{"compound": "zinc-blende aluminum phosphide", "method": "MS2", "volume per atom [Å³/atom]": 20.5}
{"compound": "NaAgLi₂S₂ (sodium silver lithium sulfide)", "space_group": "P-4m2", "method": "GGA-PBE", "volume per atom [Å³/atom]": 18.9}
{"compound": "ScPd₅I₂ (scandium palladium iodide)", "space_group": "I4/mmm", "method": "PBE+D3(BJ)", "volume per atom [Å³/atom]": 20.0}
{"compound": "GaAlNAs", "space_group": "P3m1", "method": "GGA-PBE", "volume per atom [Å³/atom]": 17.1}